Compound, Case, Method, Remark, Result
gas-phase reaction Y(iBu)3 → Y(iBu)2 + iBu, -, a collision-limit estimate on r²SCAN-D4//PBE0-D3(BJ), not checked against measurements, log₁₀ of the upper-bound high-pressure-limit rate coefficient in s⁻¹ at 200 °C -8.7; log₁₀ of the upper-bound high-pressure-limit rate coefficient in s⁻¹ at 300 °C -3.5; log₁₀ of the upper-bound high-pressure-limit rate coefficient in s⁻¹ at 400 °C 0.1
the gas-phase reaction Zn(acac)2(NHMe2) → Zn(acac)2 + HNMe2, acac: acetylacetonato, a collision-limit estimate on PBE0-D3(BJ), not checked against measurements, log₁₀ of the upper-bound high-pressure-limit rate coefficient in s⁻¹ at 200 °C 12.4